[r²SCAN+rVV10 and r²SCAN] TlErP2Se6 in P21 (remark: signs depend on the cell's orientation): d14 = 4.2 pC/N, d16 = -4.2 pC/N, d21 = -0.9 pC/N, d22 = -2.3 pC/N, d23 = 0.4 pC/N, d25 = 7.6 pC/N
[r²SCAN+rVV10] Ag1 Ga1 S1 Te1 in Cc, at 300 K: cubic anharmonicity of the forces at classical thermal amplitudes as a percentage of the harmonic term = 22, percent 4-phonon contribution to τ⁻¹ of heat-carrying phonons = 25, percentage of lattice thermal conductivity from wave-like tunnelling = 10
[r²SCAN + spin-orbit coupling] Mg1 N2 Zn2 in P-3m1, mobile electrons (remark: The undoped crystal's own electrons and holes change the coefficient by 10 μV/K or more up to 10¹⁸ per cm³ at 900 K, and the second set's often at heavier doping and lower temperature too. Those values hang on the gap, and on giving electrons and holes the same relaxation time. r2SCAN usually makes a gap too narrow. HSE06 gives these bands a gap of 1.45 eV): 900 K Seebeck coefficient when doped to 1e+18 carriers per cubic centimeter = -322 μV K⁻¹, 900 K Seebeck coefficient when doped to 1e+19 carriers per cubic centimeter = -188 μV K⁻¹, 900 K Seebeck coefficient when doped to 1e+20 carriers per cubic centimeter = -71 μV K⁻¹
[r²SCAN + spin-orbit coupling] Ag2 Ca1 O4 in I41/a, mobile electrons (remark: The undoped crystal's own electrons and holes change the coefficient by 10 μV/K or more up to 10¹⁸ per cm³ at 900 K, and the second set's often at heavier doping and lower temperature too. Those values hang on the gap, and on giving electrons and holes the same relaxation time. r2SCAN usually makes a gap too narrow. HSE06 gives these bands a gap of 2.48 eV): peak thermoelectric power factor per relaxation time at 300 K = 6.4 ×10¹⁰ W/(m K² s), peak thermoelectric power factor per relaxation time at 600 K = 15 ×10¹⁰ W/(m K² s), peak thermoelectric power factor per relaxation time at 900 K = 21 ×10¹⁰ W/(m K² s)
[r2SCAN] O5 Ta2 in C2/m: phonon cutoff frequency = 1028 cm^-1, frequency of the uppermost LO branch as q → 0 = 1008 cm^-1, mean phonon frequency = 368 cm^-1, Debye characteristic temperature from the first moment of the phonon spectrum = 707 K, width of the widest forbidden frequency range between phonon bands = 0 cm^-1, zero-point vibrational energy = 68.5 meV per atom
[r²SCAN + spin-orbit coupling] Ca1 O6 Sr1 Zr2 in Cmmm, valence-band holes: peak thermoelectric power factor per relaxation time at 300 K = 24 ×10¹⁰ W/(m K² s), peak thermoelectric power factor per relaxation time at 600 K = 57 ×10¹⁰ W/(m K² s), peak thermoelectric power factor per relaxation time at 900 K = 74 ×10¹⁰ W/(m K² s)
[HSE06 + spin-orbit coupling] O4 Ti1 Zn2 in Imma, mobile electrons: 900 K Seebeck coefficient when doped to 1e+18 carriers per cubic centimeter = -681 μV K⁻¹, 900 K Seebeck coefficient when doped to 1e+19 carriers per cubic centimeter = -483 μV K⁻¹, 900 K Seebeck coefficient when doped to 1e+20 carriers per cubic centimeter = -291 μV K⁻¹, 900 K Seebeck coefficient when doped to 1e+21 carriers per cubic centimeter = -130 μV K⁻¹
[r²SCAN+rVV10] SrAl2Te4 in I422, at 600 K: median speed of the phonons responsible for heat conduction along the hardest heat-flow direction = 1.2 km s⁻¹, median phonon lifetime (heat-carrying modes, minimum-κ direction) = 5.6 ps